DFT results

gas-phase reaction CH3NCNCH3 → CH3NC + CH3N | optB88-vdW//PBE0-D3(BJ) (remark: not checked against measurements) | reaction enthalpy at 298 K 347.1 kJ/mol
hydroxylated monoclinic HfO2(-111), with 2.3 terminal OH and 2.3 bridging OH per nm², F atom (in C2F3O2; bonded to C; one of 3 alike) of the adsorbed product of the step OH* + CF3COOH → O2CCF3* + H2O, coverage 0.76 per nm² | r2SCAN on r2SCAN+rVV10 geometries (remark: the product may have lower forms) | Bader charge of F (ground state) -0.67 e | Bader charge of F (with the core hole, counting its charge) 0.07 e | adsorbate's gain of Bader electrons with the core hole (which overstates the charge transfer) 0.11
a-InGaZnO4 with OH coverage of 6.9 nm⁻², C atom (bonded to 3 H and N; one of 2 alike) of intact adsorbed HNMe2, coverage 0.86 per nm² | r2SCAN ΔSCF on r2SCAN+rVV10 geometries (remark: its lab check passed, but had no case like this; one small patch, and a learned potential made the glass; the surface is metastable, as it has a lower form) | core-level C 1s binding energy (from the vacuum level of the adsorbate-free surface, calibrated to one measured line) 291.00 eV
orthorhombic GeAsSe (Pnna, no. 52), nitrogen in an interstitial position (N_{i}) | DD-RSH-CAM (remark: a lower state may be missing; this method missed its lab check on levels) | zero phonon line (hole capture at charge -1) 1.66 eV | relaxation energy (hole capture at charge -1) 0.25 eV | mean phonon energy (hole capture at charge -1) 18 meV | lower bound on the Huang Rhys factor (hole capture at charge -1) 13.9 | classical barrier to nonradiative capture (hole capture at charge -1) 1.94 eV | emission peak if radiative (hole capture at charge -1) 1.41 eV
zincblende GaN with 33.3% Y cation substitution, stress-free, one quasi-random Ga32Y16N48 cell | DFT-LDA (remark: not checked against measurements) | energy relative to the wurtzite phase 68.6 meV per formula unit
gas-phase dissociative ionization e⁻ + Te(OH)(OEt) → Te(OH) + OEt⁺ (rearranged) + 2 e⁻ | CCSD(T)//ωB97X-D3(BJ) (remark: not checked against measurements) | thermochemical threshold energy at 0 K 8.77 eV
(0001) face of AlN with three quarters of its outermost aluminum atoms bound to NH2 and the remainder to NH3, C atom (in C4HF5; bonded to 2 F and C, and to N of the surface) of reacted hexafluorobutadiene (split into C4HF5 (with H from the slab, on N) and F (with no bond to the surface)), coverage 1.00 per nm² | HSE06 ΔSCF on r2SCAN+rVV10 geometries (remark: not checked against measurements; the slab has an unscreened polarization field; other products may be lower) | core-level C 1s binding-energy shift (relative to C bonded to 2 F and C in gaseous C4F6) -2.18 eV
Mo(110), with half a layer of O in threefold hollows (2×1), intact adsorbed pyridine, coverage 0.89 per nm² | r2SCAN on r2SCAN+rVV10 geometries | work function with the adsorbate 3.83 eV
free pair of neutral carbon and xenon atoms, lowest electronic state found, relative to the separate atoms | scalar-relativistic MP2 (remark: not checked against measurements) | interaction energy (0.45 Å apart) 945.5 eV | interaction energy (0.5 Å apart) 709.1 eV | interaction energy (0.6 Å apart) 411.1 eV | interaction energy (0.7 Å apart) 251.3 eV | interaction energy (0.8 Å apart) 162.7 eV | interaction energy (0.9 Å apart) 108.6 eV
O atom loss from gaseous WO(NH2) to form W(NH2) | r2SCAN-D4//ωB97X-D3(BJ) (remark: not checked against measurements; a ground state's spin is unsure) | bond dissociation energy at 0 K 7.87 eV
the gas-phase silylation WF6 + SiH4 → W(SiH3)F5 + HF | transition-state theory with Eckart tunneling on ωB97M-V//ωB97X-D3(BJ) (remark: not checked against measurements) | log10 of the rate constant in cm³ molecule⁻¹ s⁻¹ (100 °C, high-pressure limit) -43.6 | log10 of the rate constant in cm³ molecule⁻¹ s⁻¹ (200 °C, high-pressure limit) -37.0 | log10 of the rate constant in cm³ molecule⁻¹ s⁻¹ (300 °C, high-pressure limit) -32.7 | log10 of the rate constant in cm³ molecule⁻¹ s⁻¹ (400 °C, high-pressure limit) -29.6
gas-phase dissociative ionization e⁻ + InMe2(OAc) → InMe(OAc) + CH3⁺ + 2 e⁻ | PBE0-D3(BJ)//ωB97X-D3(BJ) (remark: not checked against measurements) | thermochemical threshold energy at 0 K 12.67 eV
vacancy-compensated La-doped Pca2₁ Hf0.5Zr0.5O2, La on 6.25% of cation sites and vacancies on 1.56% of O sites, (111) film at -2% biaxial strain, one quasi-random Hf15Zr15La2O63 cell, single domain, axis 1 the long one and 3 along the polarization as counted from fluorite | DFT-LDA (remark: not checked against measurements) | piezoelectric constant d33,f of a clamped film (along its normal) -5.24 pm/V
gas-phase dissociative electron attachment e⁻ + GaHMeCl → GaMeCl + H⁻ | r2SCAN-D4//ωB97X-D3(BJ) (remark: not checked against measurements) | thermochemical threshold energy at 0 K 2.52 eV
wurtzite-type Al0.83Sc0.17N with indium substituted on 4.17% of the cation sites, stress-free, one quasi-random Al38Sc8In2N48 cell, lowest unconstrained path found for polarization reversal in 48 formula units | r²SCAN (remark: not checked against measurements) | switching barrier 76.0 meV per formula unit
dissociation of adsorbed SiHF2 into adsorbed SiF2 and H on Ru(0001) | rev-vdW-DF2 (remark: not checked against measurements) | reaction energy (each species adsorbed separately) -0.07 eV
nitrogen substituting for oxygen in amorphous indium zinc oxide with In:Zn = 5:1 | HISS (remark: a learned potential made the glass; not checked against measurements, and a related check on crystals missed; a single hole may be bound too weakly) | standard deviation over sites of the transition level (+1/0) 0.45 eV | standard deviation over sites of the transition level (0/-1) 0.50 eV | standard deviation over sites of the transition level above valence band (+1/0) 0.49 eV | standard deviation over sites of the transition level above valence band (0/-1) 0.55 eV
gas-phase dissociation InMe2(vinyl) → InMe2 + C2H3 | B2GP-PLYP-D3(BJ)//ωB97X-D3(BJ) (remark: not checked against measurements) | bond dissociation energy at 0 K 3.07 eV
gaseous HfF4(NMe3), name: tetrafluoro(trimethylamine)hafnium | B2GP-PLYP-D3(BJ)//ωB97X-D3(BJ) (remark: not checked against measurements; the ion is at best metastable; a dipole-bound anion wouldn't show in this basis) | adiabatic electron affinity -0.42 eV
bixbyite indium oxide, lithium in an interstitial position (Li_{i}), in the lowest form on its migration path | HSE (remark: not checked against measurements) | lowest principal value of the elastic dipole (positive if it expands the crystal) (charge +1, Fermi level at the valence band top) 4.7 eV | middle principal value of the elastic dipole (positive if it expands the crystal) (charge +1, Fermi level at the valence band top) 5.7 eV | highest principal value of the elastic dipole (positive if it expands the crystal) (charge +1, Fermi level at the valence band top) 7.7 eV
zinc-blende gallium phosphide (F-43m, no. 216), tungsten in an interstitial position (W_{i}) | HSE (remark: a lower state may be missing; this method missed its lab check on levels) | zero phonon line (electron capture at charge +1) 1.16 eV | relaxation energy (electron capture at charge +1) 0.17 eV | mean phonon energy (electron capture at charge +1) 28 meV | lower bound on the Huang Rhys factor (electron capture at charge +1) 6.0 | classical barrier to nonradiative capture (electron capture at charge +1) 1.46 eV | emission peak if radiative (electron capture at charge +1) 1.00 eV
NH3 adsorbed on Pt(111) | rev-vdW-DF2 (remark: this method missed its lab check on binding energies) | harmonic free energy of adsorption at 10 Pa (200 °C) -0.05 eV | harmonic free energy of adsorption at 10 Pa (300 °C) 0.17 eV | harmonic free energy of adsorption at 10 Pa (400 °C) 0.39 eV
gas-phase dissociative electron attachment e⁻ + BMe(OMe) → B(OMe) + CH3⁻ | B2GP-PLYP-D3(BJ)//ωB97X-D3(BJ) (remark: not checked against measurements) | thermochemical threshold energy at 0 K 2.44 eV
tetragonal (P4mm) BaTiO3(001) sandwiched between SrO-terminated SrRuO3(001) electrodes under short-circuit conditions, 17 cation planes thick, ending in TiO2, cubic perovskite SrRuO3 strained to fit the film, abrupt single-domain model, with Al in place of all the outermost cations at its top interface, polarized toward the top interface, reached by spontaneous reversal from the opposite polarity, at the interface that the polarization points away from | r2SCAN+rVV10 (remark: not checked against measurements) | areal density of contacts from the film's Ti to the electrode's O 6.4 per nm² | shortest length of contacts from the film's Ti to the electrode's O 2.03 Å | mean length of contacts from the film's Ti to the electrode's O 2.03 Å | areal density of contacts from the film's O to the electrode's Sr 25.4 per nm² | shortest length of contacts from the film's O to the electrode's Sr 2.66 Å | mean length of contacts from the film's O to the electrode's Sr 2.66 Å
otherwise hydrogen-covered (0001) face of 4H-SiC with bilayer steps, reaction B(CH3)3(g) → B(CH3)2* + CH3* (dissociative adsorption; B(CH3)2 goes to the C atom and CH3 to the Si atom) at an atom of a step's edge and a top atom bonded to it (bare C and bare Si), 2.62 nm² cell | r2SCAN+rVV10 (remark: this method missed its lab check on barriers) | activation barrier (from the adsorbed state) 0.10 eV | transition-state energy (relative to the separated reactants) -0.39 eV | reverse barrier 2.11 eV | overall barrier (largest rise from any state to a later one) 0.10 eV
amorphous 3:1:1 indium-gallium-zinc oxide, In atom (bonded to 5 O; to 6 O without the defect; 2.72 Å from the defect) at an O vacancy holding two H (charge +2; as one H on metal and a hydroxyl; the missing O was bonded to 3 In; nearest metals In at 1.8 Å, In at 2.5 Å, In at 2.7 Å, Zn at 3.3 Å and In at 3.5 Å) | r²SCAN (remark: not checked against measurements; a learned potential made the glass; without the cell's charged background, about 0.2 eV higher per unit of positive charge; with the core hole its sign may differ) | initial-state In 1s binding-energy shift (relative to its element's mean in the defect-free film) -0.10 eV | initial-state In 1s binding-energy shift (relative to the same atom without the defect) -0.40 eV
SiI3CH3(ads) on Si-terminated MoSi2(112), tetragonal phase | optB88-vdW//rev-vdW-DF2 (remark: the same calculation in rev-vdW-DF2 missed its lab check on binding energies) | harmonic free energy of adsorption at 10 Pa (200 °C) 0.46 eV | harmonic free energy of adsorption at 10 Pa (300 °C) 0.73 eV | harmonic free energy of adsorption at 10 Pa (400 °C) 0.99 eV
a 4-atom Bi cluster on bare θ-TaN(0001), ending in Ta, lowest form found, unreacted with the surface | r2SCAN+rVV10 (remark: this method missed its lab check; a larger cell may hold a lower, longer shape; the program warned about an electronic state; the slab's magnetism may be an artefact) | binding energy per atom against isolated adatoms (positive if bound) -0.09 eV | energy to detach one atom as an isolated adatom -0.19 eV | binding energy per atom against free atoms (positive if bound) 4.59 eV | energy to split into adsorbed clusters of 2 and 2 atoms 0.27 eV
α-cristobalite SiO2(101) surface with 4.9 single silanol groups per nm², Mo atom (in C8H19MoN2O; bonded to 2 N and O, and to O of the surface) of the adsorbed product of the step O-Mo(NtBu)2(NMe2)* + H2O → O-Mo(NtBu)2(OH)* + HNMe2 (earlier: Mo(NtBu)2(NMe2)2 binds at O-H and loses NMe2 as HNMe2), coverage 0.61 per nm² | r2SCAN ΔSCF on r2SCAN+rVV10 geometries (remark: not checked against measurements; the product may have lower forms; less sure for a transition metal in a compound) | core-level Mo 3d5/2 binding-energy shift (relative to Mo bonded to 4 N in gaseous Mo(NtBu)2(NMe2)2) 1.61 eV | initial-state part of the Mo 3d5/2 shift (relative to Mo bonded to 4 N in gaseous Mo(NtBu)2(NMe2)2) 1.90 eV | final-state (screening) part of the Mo 3d5/2 shift (relative to Mo bonded to 4 N in gaseous Mo(NtBu)2(NMe2)2) -0.29 eV
zinc blende AlN co-doped with 8.33% B and 8.33% Lu on the cation sites, stress-free, one quasi-random Al40B4Lu4N48 cell | GGA-PBEsol (remark: not checked against measurements) | energy relative to the wurtzite phase 44.2 meV per formula unit
free pair of neutral ruthenium and lanthanum atoms, lowest electronic state found, relative to the separate atoms | scalar-relativistic PBE0 (remark: not checked against measurements) | interaction energy (0.8 Å apart) 656.9 eV | interaction energy (0.9 Å apart) 410.6 eV | interaction energy (1 Å apart) 252.4 eV | interaction energy (1.1 Å apart) 152.9 eV | interaction energy (1.2 Å apart) 91.26 eV | interaction energy (1.3 Å apart) 53.17 eV
dissociative electron capture by gaseous SbClBr to give SbBr⁻ and atomic chlorine | PBE0-D3(BJ)//ωB97X-D3(BJ) (remark: not checked against measurements) | thermochemical threshold energy at 0 K 1.67 eV